DFT results

At the r2SCAN+rVV10 level, the band of the O-H stretch of hydrogen-bonded OH bonded to Si (9 modes per cell) on β-Si3N4(0001) with 6.0 OH and 6.0 NH per nm² (1.5 nm² cell) (remark: such values missed their lab check in r2SCAN+rVV10; rough for a hydrogen-bonded group) shows an anharmonic frequency (Morse estimate) of 3395 cm^-1.

According to r2SCAN+rVV10, the band of the O-H stretch of weakly hydrogen-bonded OH bonded to Si (2 modes per cell) at the reacting site after the step O-H* + SiPh(OMe)3 → O-SiPh(OMe)2* + MeOH on α-cristobalite SiO2(101) with 4.9 single silanols per nm² (1.6 nm² cell) (remark: such values missed their lab check in r2SCAN+rVV10; the product may have lower forms; rough for a hydrogen-bonded group) has an anharmonic frequency (Morse estimate) of 3543 cm^-1.